Calculated properties

compound & symmetry & functional & remark & mixing enthalpy with respect to C2 ZnV2O6 and C2 ZnTa2O6 [meV per atom] \\
\hline
ZnTaVO6 & P1 & hybrid DFT (HSE06) & doubtful: the cell and its end members may not have kept one structure & 37.01 \\